compound  symmetry  system  method  near-Fermi-level density of states (DOS, window half-width ≈ 0.4 eV) [states/eV per atom]
hexagonal Fe-Zn-Al compound FeZn₂Al₆  P-62m  v_Zn[0], 27-atom cell  HSE06  0.367